| Compound | Symmetry | System | Functional | Remark | Result |
|---|---|---|---|---|---|
| adsorbate-free Ru (0001) facet | - | surface Ru atom (bonded to H and 9 Ru, and to C of the adsorbate; level with the adsorbate-free surface's top heavy atom) beside intact adsorbed MeCHO, surface concentration Γ = 0.99 nm⁻² | RPBE ΔSCF on r2SCAN+rVV10 geometries | at best metastable, as a reacted form is lower | BE(Ru 3d5/2) relative to the Fermi edge with single-line experimental calibration 279.80 eV; Ru 3d5/2 core-level shift with respect to the substrate line -0.19 eV |
| amorphous In-Ga-Zn oxide (In:Ga:Zn = 4:2:3) | - | O atom (bonded to 1 In and 3 Zn at 1.93 to 2.25 Å), defect-free, quenched sample 6 | r2SCAN with semicore states | such values missed their lab check; a learned potential made the glass; the sign means little, as η is near 1 | C_Q(¹⁷O) 2.15 MHz |
| AlMe2Cl adsorbed on amorphous InGaZnO4 with 6.9 OH per nm² | - | coverage 0.86 per nm², intact | ωB97M-V//r2SCAN+rVV10 | not checked against measurements; one small patch, and a learned potential made the glass; counts from the monomer, though the vapour can be largely dimers; the surface is metastable, as it has a lower form; a bond of the surface opens | adsorption energy (negative if bound) -2.27 eV |
| gas-phase ligand exchange between MoCl₄ and AlH(CH₃)₂ to form MoHCl₃ and Al(CH₃)₂Cl | - | - | ωB97M-V//ωB97X-D3(BJ) | not checked against measurements | ΔrH(298 K) -74.3 kJ mol⁻¹; Gibbs free energy of reaction at 100 °C and 1 bar -79.4 kJ mol⁻¹; Gibbs free energy of reaction at 200 °C and 1 bar -81.2 kJ mol⁻¹; Gibbs free energy of reaction at 300 °C and 1 bar -83.0 kJ mol⁻¹; Gibbs free energy of reaction at 400 °C and 1 bar -84.8 kJ mol⁻¹ |
| a-Si₃N₄ slab terminated by NH₂ (4.3 nm⁻²) and NH (4.3 nm⁻²) | - | reaction [C5H7O2]* + Ru(PhEt)(Et-chd) → [C5H7O2]Ru(PhEt)* + Et-chd (Ru(PhEt)(Et-chd) = (1-ethyl-1,4-cyclohexadiene)(ethylbenzene)ruthenium) at a full inhibitor layer of acetylacetone (enol) (bound by Hacac + NH2* → C5H7O2* + NH3; 3.4 per nm²), less one molecule per cell,, 1.16 nm² periodic slab, gas held at 10 Pa | transition-state theory on r2SCAN+rVV10 | not checked against measurements; its edge-sharing tetrahedra may be unusually reactive; no saddle was found; one patch of a glass that a learned potential made; the products lie above the transition state; the slab has a lower form; with estimated vibrations | log10 of the net rate per site in s⁻¹ at 150 °C, ignoring competing reactions -20.9; log10 of the net rate per site in s⁻¹ at 250 °C, ignoring competing reactions -16.0; log10 of the net rate per site in s⁻¹ at 350 °C, ignoring competing reactions -12.6 |
| the reaction Rh(acac)(CO)2* → Rh(CH3C(O)CHC(CH2)O)(CO)2* + H* on Rh(211) | - | acac: acetylacetonate | rev-vdW-DF2 | - | breaking C-H bond distance at the TS 1.47 Å; transition-state imaginary-mode wavenumber with immobile slab atoms, sign dropped 871 cm⁻¹; net adsorbate charge at the transition state from Bader analysis -0.74 e; ZPE correction to the forward barrier -0.15 eV |
| polar orthorhombic (Pca21) ZrO2 with Gd on 6.25% of the cation sites and compensating vacancies on 1.56% of the O sites | - | (001) film at +2% biaxial strain, one quasi-random Zr30Gd2O63 cell, uniform polarization reversal through the tetragonal structure | r2SCAN meta-GGA | not checked against measurements; the tetragonal structure is no minimum here, so the path may pass by others | energy offset of the reversed-polarization state from the starting state, without dopant migration 11.7 meV per formula unit; Psp (half the switching charge along c) 38.4 μC/cm² |
| W(110) slab, initially bare, with O surface coverage of 1.2 atoms per square nanometre | - | reaction 1/2 O2(g) → O(surface), 0.85 nm² surface cell | r2SCAN+rVV10 | this method missed its lab check | average reaction energy from zero to this coverage -4.49 eV |
| the gas-phase protolysis SiH4 + HI → SiH3I + H2 | - | - | CCSD(T)//ωB97X-D3(BJ) | - | ΔrH(298 K) -61.8 kJ mol⁻¹ |
| monoclinic ordered Hf₀.₅Zr₀.₅O₂ | Pc | V_O, polar orthorhombic phase, Hf and Zr in alternate (001) planes, charge -1, spin 1/2, on the O site with 2 Hf and 2 Zr at a mean 2.19 Å, about C1 symmetry, nucleus: O with 2 Zr at 2.01 to 2.22 Å and 1 Hf at 2.08 Å, 2.22 Å from the atom with the most spin | PBEsol on HSE06 geometries | - | ¹⁷O isotropic hyperfine coupling constant -7.52 MHz; ¹⁷O dipolar hyperfine coupling T (A∥ = a_iso + 2T) -2.80 MHz; ¹⁷O NQCC 1.37 MHz; ∫(ρ↑ − ρ↓) dV over the atom's Voronoi cell 0.045 electrons |
| the gas-phase dissociative ionization e⁻ + GaO(OH) → GaO⁺ + OH + 2 e⁻ | - | - | ωB97M-V//ωB97X-D3(BJ) | not checked against measurements; unsure, as CCSD(T) disagrees | 0 K thermochemical limit for the reaction 13.46 eV |
| substitutional O at the Zr site 4.3 Å below the Si-terminated ZrSi₂(021) surface | - | axes c < a < b, O relaxes off the site | RPBE on rescaled rev-vdW-DF2 geometries | the same calculation in rev-vdW-DF2 missed its lab check on pure metals | E_sub (O from H₂O(g) − H₂(g), Zr to Zr(s)) 4.31 eV; E_seg (vs. equivalent site 4.6 Å deep, negative when this site is preferred) -0.18 eV |
| CoSi2 | Fm-3m | free-standing 0.71 nm thick (100) film, 5 atomic layers, both faces Si-terminated, 300 K, current along [011], by projection on atomic spheres | r2SCAN meta-GGA | - | fraction of the ballistic conductance carried by layer 1 from the top (Si) 17.3 %; fraction of the ballistic conductance carried by layer 2 from the top (Co) 29.9 %; fraction of the ballistic conductance carried by layer 3 from the top (Si) 5.6 % |
| hydrogen interstitial defect in amorphous In-Ga-Zn oxide of metal composition In:Ga:Zn = 5:1:6 | - | structure 2, 162 atoms per cell | HSE06 hybrid DFT | a learned potential made the glass; not checked against measurements; the RPA puts such levels lower in energy | E_CBM − ε(+1/-1) for the lowest-energy site at each q (hydride only at q = -1) -0.90 eV; +1/-1 transition level depth below the conduction band edge, from the global-minimum site of each charge state -0.56 eV |
| bare Pt(111) | - | full inhibitor layer of acetylacetone (enol) (bound by Hacac → C5H7O2* + ½ H2), 1.67 nm² cell, 2.4 molecules per nm² | r2SCAN+rVV10 | the first product reacted further | work function 4.16 eV |
| the reaction CHCHCCCHCH* → CHCHCCCH* + CH* on Si-terminated IrSi(011) (axes b < a < c) | - | - | optB88-vdW//rev-vdW-DF2 | not checked against measurements | reaction energy for separately adsorbed reactants and products 1.28 eV |
| the reaction Mo(NH2)Br2* → Mo(HBr)(NH)Br* on Mo/N-terminated β-Mo2N(001) | - | - | optB88-vdW//rev-vdW-DF2 | this method puts whole depositions too far uphill; the program warned about an electronic state | reaction energy for separately adsorbed reactants and products 1.82 eV |
| cubic BN | F4̄3m | antiphase domain boundary on (110), offset in-plane from the ideal structure, fixed normal stress giving 3% elongation along the normal, incl. work against it | PBEsol on r2SCAN geometries | not checked against measurements | planar fault energy 5637 mJ/m² |
| gas-phase reaction W(C6H6)2 → W(C6H6) + C6H6 | - | - | ωB97M(2)//PBE0-D3(BJ) | not checked against measurements; far from the other functionals; a ground state's spin is unsure | bond dissociation enthalpy, ΔH_298 427.0 kJ mol⁻¹ |
| amorphous In-Ga-Zn oxide (In:Ga:Zn = 2:1:3) | - | Ga atom (with a share of the trapped electrons; neighbours O at 1.86, 1.90 and 1.98 Å; nearest metal In at 2.62 Å; 3.84 Å from the defect) at interstitial H (charge -1; as a hydroxyl; nearest metals Zn at 2.4 Å, Zn at 2.5 Å, In at 2.6 Å, In at 2.6 Å and In at 2.7 Å) | r2SCAN ΔSCF | not checked against measurements; a learned potential made the glass; metals trap two of the electrons, and in HSE06 such forms are almost never as stable as charge +1; includes a lasting rearrangement of the glass; without the cell's charged background, about 0.2 eV higher per unit of positive charge | Ga 2p core-level binding energy shift relative to the Ga average in the defect-free film -0.24 eV |
| gas-phase ion-pair dissociation e⁻ + LaCl₂ → LaCl⁺ + Cl⁻ + e⁻ | - | - | CCSD(T)//ωB97X-D3(BJ) | not checked against measurements | 0 K thermochemical limit for the reaction 7.33 eV |
| trigonal YOF | - | C_F | HSE06 hybrid DFT | - | C–Y nearest-neighbour bond length for charge -2 2.26 Å; displacement of C from the lattice site in charge state -2 0.03 Å; C–Y nearest-neighbour bond length for charge -3 2.20 Å; displacement of C from the lattice site in charge state -3 0.03 Å |
| rutile TiO2 with 1 Al for Ti and 1 Ta for Ti in 8 formula units | - | lowest arrangement found, (001) film at -2% biaxial strain, space group Cm, the ideal rutile cell's axes a ≤ b | DFT-LDA | not checked against measurements; undoped rutile TiO2 comes out much too soft; includes local shifts around the defects | average polar shift of Ti in the a direction 0.010 Å; average polar displacement of Ti along b 0.010 Å; mean polar off-centring of titanium along the c axis 0.032 Å |
| amorphous GaZnO_x (Ga/Zn = 1/5) | - | Zn atom (neighbours O at 1.96, 1.99, 2.00 and 2.02 Å; nearest metal Ga at 2.94 Å; 4.1 Å from the defect) at interstitial H (charge 0; as H on metal; nearest metals Zn at 1.7 Å, Zn at 1.7 Å, Zn at 2.4 Å, Ga at 3.0 Å and Ga at 3.3 Å) | HSE06 on r2SCAN geometries | a learned potential made the glass; the isotropic part lacks core polarization; this form is never the stable one in HSE06 | isotropic value of the ⁶⁷Zn hyperfine A tensor -7.2 MHz; smallest-magnitude principal component of the zinc-67 hyperfine interaction -5.9 MHz; zinc-67 principal hyperfine parameter A of intermediate magnitude -7.3 MHz; largest-magnitude principal component of the zinc-67 hyperfine interaction -8.4 MHz |
| layered hexagonal (held flat) GaN with Sc on 25% of the cation sites | - | clamped to the wurtzite phase's (0001) plane at -2% biaxial strain, one quasi-random Ga36Sc12N48 cell | r2SCAN meta-GGA | not checked against measurements | energy relative to the wurtzite film 498.7 meV per formula unit |
| reaction Ir(EtCp)(chd)* → Ir(cyclo[C(CHCH3)CHCHCHCH])(chd)* + H* on Ir(111) precovered with 1.2 (EtCp) per nm² | - | 1.61 nm² cell, chd: 1,3-cyclohexadiene | harmonic transition-state theory on RPBE//rev-vdW-DF2 | any barrier to entering the layer is left out; may be too fast, as any rise to the separated fragments isn't counted | log10(reaction probability per collision from the gas) at 300 °C, site blocking by the layer ignored -20.7 |
| interstitial H in amorphous In-Ga-Zn oxide (In:Ga:Zn = 3:2:1) | - | 174-atom sample no. 5 | HISS | a learned potential made the glass; not checked against measurements | E_CBM − ε(+1/-1) for the lowest-energy site at each q (hydride only at q = -1) -0.56 eV; +1/-1 transition level depth below the conduction band edge, from the global-minimum site of each charge state -0.15 eV |
| alpha-Ga₂O₃ | - | Zr_Ga, in the q = +1 charge state | r2SCAN meta-GGA | - | radial distance R of the 3 nearest O atoms from Zr 2.01 Å; Zr–O stretching force constant for the 3 nearest O neighbors 12.3 eV/Å²; 4th to 6th shortest Zr–O interatomic distance 2.16 Å; k_stretch(Zr–O) for the 4th–6th nearest O 4.4 eV/Å² |
| tetragonal GeO₂ | - | B_Ge, dopant-favourable growth limit, (Δμ_B, Δμ_Ge) = (-4.7, -3.25) eV with respect to the elements | r2SCAN with HSE06 band edges + a polaron self-interaction correction | not checked against measurements | ΔEf(q = 0) with the Fermi energy at the VBM 3.85 eV |
| substitutional F at the Si site 5.4 Å below the Sc-terminated ScSi(010) surface | - | axes c < a < b, F relaxes off the site | RPBE on rescaled rev-vdW-DF2 geometries | the same calculation in rev-vdW-DF2 missed its lab check on pure metals | ΔE for host + HF(g) → host with F replacing one Si + ½ H₂(g) + Si(s) 0.58 eV |
| amorphous 2:2:1 indium-gallium-zinc oxide | - | O atom (bonded to 3 Ga at 1.86 to 1.98 Å), quenched sample no. 8, free of defects | HSE06 on r2SCAN geometries | such values missed their lab check; a learned potential made the glass | C_Q(¹⁷O) 4.59 MHz |
| the gas-phase dissociative electron attachment e⁻ + ZrO(OH) → Zr(OH) + O⁻ | - | - | ωB97M-V//ωB97X-D3(BJ) | not checked against measurements | 0 K thermochemical limit for the reaction 6.05 eV |